According to ωB97X-D3(BJ), gaseous MoOCl4 has a total dipole moment of 0.01 D.

At the r2SCAN+rVV10 level, a Cl atom (bonded to Zr, and to 2 Ru of the surface; one of 2 alike) of intact adsorbed ZrCl4 on clean Ru(0001) (0.99 nm⁻² coverage) shows a d(Cl–Zr) of 2.57 Å, a minimum adsorbate–substrate bond length d(Cl–Ru) of 2.61 Å, a maximum Cl–Ru bond distance to the substrate of 2.62 Å and a z − z(top heavy atom of the adsorbate-free surface) of 2.3 Å.

At the transition-state theory on rev-vdW-DF2//r2SCAN+rVV10 level, the reaction [CH3S]* + Hf(NMe2)4 → NMe2* + [CH3S]Hf(NMe2)3 (Hf(NMe2)4 = tetrakis(dimethylamido)hafnium) at a full inhibitor layer of methanethiol (bound by MeSH → CH3S* + ½ H2; 6.1 per nm²) on clean Cu(111) (surface cell area 1.48 nm², p = 10 Pa) (remark: not checked against measurements; a lower path may exist; an unconfirmed saddle; with estimated vibrations) shows a base-10 logarithm of the unimolecular rate constant from the adsorbed state in s⁻¹ at 250 °C of -13.6.

According to r2SCAN+rVV10 + harmonic transition-state theory on rescaled r2SCAN geometries and vibrations, S migration by the interstitial mechanism in Mo in Im-3m (under 1 bar each of H2S and H2, as if the solution stayed dilute and no compound formed) (remark: not checked against measurements; the barrier differs much at the rougher settings that chose the path) has a log₁₀[Φ/(atoms m⁻¹ s⁻¹)] at 100 °C of -39.3, a log₁₀[Φ/(atoms m⁻¹ s⁻¹)] at 400 °C of -13.3 and a log₁₀[Φ/(atoms m⁻¹ s⁻¹)] at 800 °C of -1.2.